DFT results

Ti6PdAs2 (P-62m); r2SCAN; Ti 3d projected DOS at the Fermi level (states/eV per Ti atom): 1.08; Pd 4d projected DOS at the Fermi level (states/eV per Pd atom): 0.15; As 4s projected DOS at the Fermi level (states/eV per As atom): 0.006; As 4p projected DOS at the Fermi level (states/eV per As atom): 0.056
calcium nickel silicide (Ca3Ni2Si3) (No. 63); r2SCAN; atomic volume: 19.4 Å^3/atom
CaPdZnGa2 intermetallic (No. 119); r2SCAN; reflectance at 450 nm: 47 %; reflectance at 550 nm: 66 %; reflectance at 633 nm: 69 %; reflectance at 650 nm: 70 %
Y2TiPt4Al3 (P-4m2); r2SCAN; total DOS at the Fermi energy calculated with SOC: 0.69 per eV per atom; cohesive energy including spin-orbit coupling: 5.56 eV per atom